| Crystal | Symmetry | Functional | Remark | net magnetization [μB/atom] |
|---|---|---|---|---|
| ordered In0.875Al0.125Sb | F-43m, #216 | r2SCAN | - | 0.00 |
| FeTc2Si | Pmn21, #31 | r2SCAN | the magnetic order is undecided | 0.00 |
| NaNbO3 | Pmc21 | r2SCAN | - | 0.00 |
| Ir4Ru5 | I4/mmm, #139 | r2SCAN | - | 0.00 |
| Re2MoTi3 | Cmmm, #65 | r2SCAN | - | 0.00 |
| PdMgSr | Pnma, #62 | r2SCAN | - | 0.00 |
| FeKO2 | Immm, #71 | r²SCAN+U | - | 0.00 |
| Pd2CaO4 | I41/a, #88 | r2SCAN | - | 0.20 |